Simulation summary

- aqueous conversion of [Ce(P2O7)(H2O)6]⁻ (square antiprismatic, doublet, ligand bound by 2 phosphoryl O) to [Ce(P2O7)(H2O)5]⁻ (capped octahedral, doublet, ligand bound by 2 phosphoryl O), balanced by liquid water; ligand, in any protonation state: pyrophosphate: PBE0-D3(BJ)/SMD//B3LYP-D4 with no outer waters (remark: not checked against measurements) standard Gibbs energy difference (products − reactants) at 25 °C -1.8 kJ/mol
- amorphous SiO2 of low density, reaction Si-O + NH3 → Si-NH2 + H-O of one molecule with one Si-O bond, at one 1.63 Å bond picked for a low transition state and for a low product, with the attacked Si bonded to 4 O, and the leaving O to 2 Si at an angle of 160° to the bond: rev-vdW-DF2 on r2SCAN+rVV10 geometries (remark: the same calculation in r2SCAN+rVV10 missed its lab check on reaction energies; the glass is a bond-switching model) energy change on reaction, starting from the free gas and the gas-free glass (negative when favoured) -0.04 eV
- (100) HfF4, ligand transfer F* + Sn(acac)2 → acac* + SnF(acac), which hands acac to a top Hf atom (originally bonded to 6 F), 1.52 nm² cell: ωB97M-V//r2SCAN+rVV10 (remark: r2SCAN+rVV10 missed its lab check on barriers; a lower path may exist; no saddle was found) activation energy Ea, referenced to the adsorbed state 0.70 eV
- the reaction SiH3Cl* → SiH2Cl* + H* on Si-terminated tetragonal WSi2(112) precovered with 8.0 Cl per nm², 1.24 nm² cell: optB88-vdW//rev-vdW-DF2 (remark: the same calculation in rev-vdW-DF2 missed its lab check on clean surfaces' barriers; the surface itself rearranges; the layer rearranges into a lower form than its reference; the layer rearranges into a higher form than its reference, and a lower one may exist; the layer has a lower arrangement that the search missed; may include a further rebuilding of the surface) reverse activation barrier from the separately adsorbed products 1.22 eV
- reaction TiCp2* → Ti(Cp)* + (Cp)* on Si-terminated TiSi(210) (axes b < c < a): harmonic transition-state theory on rev-vdW-DF2 (remark: this method missed its lab check on barriers; DFT didn't follow the whole path) log10(k_rev/s⁻¹) at 300 °C, per site at unit coverages 4.5
- AlI3* → AlI2* + I* step on Al-terminated Al3Ti(110) at a CH3 precoverage of 8.6 nm⁻², 1.4 nm² cell: harmonic transition-state theory on rev-vdW-DF2 (remark: this method missed its lab check on clean surfaces' barriers; the layer has a lower arrangement that the search missed; the layer is metastable; only an estimate, as no saddle converged; may be too fast, as any rise to the separated fragments isn't counted) log10 of the forward rate constant in s⁻¹ at 200 °C -18.1, log10 of the forward rate constant in s⁻¹ at 300 °C -12.8, log10 of the forward rate constant in s⁻¹ at 400 °C -9.0, common logarithm of the reaction probability per surface collision from the gas phase at 300 °C, layer blocking not included -23.2
- cyclo[CH(SiI2)CHCHCHCH] adsorbed on Mo/Si-terminated tetragonal MoSi2(110): optB88-vdW//rev-vdW-DF2 (remark: the same calculation in rev-vdW-DF2 missed its lab check; some starts fell apart, so it may be short-lived) formation energy (gas-phase reference states: HI, SiH4, CH4, H2) 1.16 eV
- gaseous RhCp(CNMe), name: (cyclopentadienyl)(methyl isocyanide)rhodium: binary-encounter-Bethe (BEB) theory on G0W0 levels//ωB97X-D3(BJ) (remark: not checked against measurements; a ground state's spin is unsure) total ionisation cross section σ_ion for 8 eV electrons 0.657 Å², total ionisation cross section σ_ion for 10 eV electrons 2.29 Å², total ionisation cross section σ_ion for 12 eV electrons 4.10 Å², total ionisation cross section σ_ion for 15 eV electrons 7.42 Å², total ionisation cross section σ_ion for 20 eV electrons 13.0 Å², total ionisation cross section σ_ion for 30 eV electrons 20.9 Å²
- gaseous Ge(OEt)4, name: tetraethoxygermane: G0W0@ωB97X-D3(BJ)//ωB97X-D3(BJ) (remark: not checked against measurements) negative of the energy of occupied level 18 relative to vacuum, counted from the highest, degenerate levels grouped 20.3 eV, negative of the energy of occupied level 19 relative to vacuum, counted from the highest, degenerate levels grouped 21.0 eV, negative of the energy of occupied level 20 relative to vacuum, counted from the highest, degenerate levels grouped 24.0 eV, negative of the energy of occupied level 21 relative to vacuum, counted from the highest, degenerate levels grouped 30.4 eV, negative of the energy of occupied level 22 relative to vacuum, counted from the highest, degenerate levels grouped 31.3 eV
- Pd_3 cluster adsorbed on a freestanding MoS2 monolayer with a top-side S vacancy concentration of 1/16, lowest form found, unreacted with the surface: rev-vdW-DF2 (remark: the same calculation in r2SCAN+rVV10 missed its lab check; the flat form isn't level) E_f/atom, referenced to the bulk metal 0.94 eV, average binding energy per atom of the supported cluster, free-atom reference (positive = bound) 3.08 eV
- polar o-Hf0.75Zr0.25O2 with 6.25% of the cations replaced by Ba and 3.12% of the O sites left vacant as compensation, stress-free, one quasi-random Hf23Zr7Ba2O62 cell, uniform polarization reversal with oxygen crossing the cation planes, through Pbcm: r2SCAN+rVV10 (remark: this method missed its lab check; real films switch at far lower fields) forward intrinsic coercive field (maximum-slope estimate from the switching path) 17.2 MV/cm, backward-switching intrinsic Ec, from the steepest gradient of the energy–polarization path 17.0 MV/cm
- 2H-AlN, (Ca_Al + Zn_Al) complex, charge +1, spin 3/2, about Cs symmetry, nucleus: Al with 4 N at 1.85 to 1.95 Å, 1.95 Å from the atom with the most spin, mean of 2 alike: hybrid DFT (HSE06) (remark: a state with opposed spins is lower; the ground state is unsure; the isotropic part lacks core polarization) smallest-magnitude principal component of A(²⁷Al) -6.66 MHz, ²⁷Al principal hyperfine constant Aii (middle in magnitude) -7.56 MHz, largest-magnitude principal component of A(²⁷Al) -7.56 MHz